{"compound": "MnPd", "space_group": "P4/mmm", "system": "(001) in-plane biaxial strain of +1%", "method": "PBEsol+SOC", "remark": "not the ground state; doubtful: the k-mesh, or the interpolation on it, may be too coarse", "D(E) averaged from about 0.2 eV below to about 0.2 eV above E_F [states/eV per atom]": 0.509}
{"compound": "Fe6CN2", "space_group": "P-31m", "system": "under 10 GPa", "method": "DFT-PBEsol", "D(E) averaged from about 0.2 eV below to about 0.2 eV above E_F [states/eV per atom]": 1.050, "spin polarization around the Fermi energy [%]": -46.54, "maximum local spin moment [μ_B]": 1.313, "magnetocrystalline anisotropy energy (MAE, easy axis positive) [meV per atom]": -0.054, "MAE density (easy axis if positive) [MJ/m³]": -0.983, "M_orb for the most magnetic atomic species [μ_B]": 0.014}
{"compound": "CaYPd2As2", "space_group": "P-3m1", "method": "vdW-DF3-opt2", "D(E) averaged from about 0.2 eV below to about 0.2 eV above E_F [states/eV per atom]": 0.338}
{"compound": "TiNbCo4", "space_group": "F-43m", "method": "vdW-DF2", "enthalpy of formation [eV atom⁻¹]": -0.23}
{"compound": "Cd4Hf3SnO12", "space_group": "P-1", "method": "DFT-r2SCAN", "a-axis length [angstrom]": 5.496, "cell parameter along the b axis [angstrom]": 5.650, "cell length c [angstrom]": 7.948, "D_calc [g/cm3]": 8.718, "average nearest-neighbor distance ⟨d_NN⟩ [angstrom]": 2.111, "shortest O–neighbor distance in the first coordination shell [angstrom]": 2.063}
{"compound": "CrCu2", "space_group": "Pnma", "method": "DFT-PBEsol", "remark": "not the ground state; doubtful", "average volume per atom [Å³ per atom]": 11.4}
{"compound": "VClBr3", "space_group": "Pmn21", "system": "at 2 GPa", "method": "HSE06+D3(BJ)", "maximum local spin moment [μ_B]": 1.052}
{"compound": "Ca3GdNP2", "space_group": "Immm", "method": "DFT-HSE06", "maximum local spin moment [μ_B]": 6.864}